First-principles data

CdSnO3 (cadmium metastannate) in C2/m, monoclinic, -0.8% equibiaxial strain in (100) by DFT (LDA) -> mean electron effective mass 0.18 m_e
Ti2SrPbO6 in Amm2, orthorhombic by DFT-HSE06 -> computed smallest direct gap 3.866 eV
Al2Ga2BP5 in R3m, rhombohedral, uniaxial strain ε = -1.5% along [11-20] by DFT-PBE -> lattice constant a 3.765 Å, lattice constant c 46.66 Å, density 3.155 g/cm³, mean distance to the nearest neighbour 2.249 Å, shortest distance from P to its first shell of neighbours 1.976 Å, longest distance from P to its first shell of neighbours 2.375 Å
FePO4 in Cmcm by DFT-PBE -> net magnetic moment 0.81 μB/atom